Computed values

With SCAN, we obtain for Lu1 P2 Pt4 (P4₂/mnm) (remark: doubtful: it includes the strain energy of another functional's geometry) an energy of formation of -0.87 eV/atom.

With PBEsol+SOC, we obtain for Ge2 Si1 Ta1 (R3m) (remark: doubtful: it includes the strain energy of another functional's geometry) an energy of formation of 0.62 eV/atom.

With PET-MAD-S 1.6+D3(BJ) (machine-learned potential), we obtain for rhombohedral Sb2Se3 (R-3m) an energy of formation of -0.29 eV/atom. Measurements on Sb2Se3 (Pnma) find a formation enthalpy of -127.7 kJ/mol (298 K).

With PBEsol, we obtain for B2 AuZn (Pm3̄m) an energy of formation of -0.22 eV/atom. In the lab, it shows a formation enthalpy of -0.239 eV/atom (298 K).